{"compound": "initially bare ZrN(100), after adsorbing 9.5 F per nm²", "system": "0.84 nm² cell", "method": "r²SCAN+rVV10", "remark": "a rebuilt layer, which a real surface needn't reach; its electronic state is in doubt", "mean Bader charge before the modification (surface Zr bonded to 1 F of the added atoms) [e]": 1.99, "mean Bader charge after the modification (surface Zr bonded to 1 F of the added atoms) [e]": 2.36, "mean length of the intact back bonds to N before the modification (surface Zr bonded to 1 F of the added atoms) [Å]": 2.268, "mean length of the intact back bonds to N after the modification (surface Zr bonded to 1 F of the added atoms) [Å]": 2.289}
{"compound": "W(110), with half a layer of O in threefold hollows (2×1), after adsorbing 3.5 F per nm²", "system": "1.13 nm² cell", "method": "r²SCAN+rVV10", "mean Bader charge before the modification (surface W bonded to 1 F of the added atoms) [e]": 0.47, "mean Bader charge after the modification (surface W bonded to 1 F of the added atoms) [e]": 0.68, "mean length of the intact back bonds to O, W before the modification (surface W bonded to 1 F of the added atoms) [Å]": 2.606, "mean length of the intact back bonds to O, W after the modification (surface W bonded to 1 F of the added atoms) [Å]": 2.610}
{"compound": "initially bare tetragonal SrTiO3(001), SrO-ended, after replacing 2.5 O per nm² by 2 Cl each", "system": "1.21 nm² cell", "method": "r²SCAN+rVV10", "remark": "a rebuilt layer, which a real surface needn't reach", "mean Bader charge before the modification (lifted surface Sr bonded to 4 Cl of the added atoms) [e]": 1.61, "mean Bader charge after the modification (lifted surface Sr bonded to 4 Cl of the added atoms) [e]": 1.64, "mean length of the intact back bonds to O before the modification (lifted surface Sr bonded to 4 Cl of the added atoms) [Å]": 2.759, "mean length of the intact back bonds to O after the modification (lifted surface Sr bonded to 4 Cl of the added atoms) [Å]": 2.449}
{"compound": "partially Br-exchanged AlN(10-10) (2.2 OH per nm² replaced by Br), originally with one OH on each top Al and one H on each top N", "system": "0.93 nm² cell", "method": "r²SCAN+rVV10", "remark": "the starting surface has a lower form", "mean Bader charge before the modification (surface Al bonded to 1 Br of the added atoms) [e]": 2.52, "mean Bader charge after the modification (surface Al bonded to 1 Br of the added atoms) [e]": 2.48, "mean length of the intact back bonds to N before the modification (surface Al bonded to 1 Br of the added atoms) [Å]": 1.893, "mean length of the intact back bonds to N after the modification (surface Al bonded to 1 Br of the added atoms) [Å]": 1.882}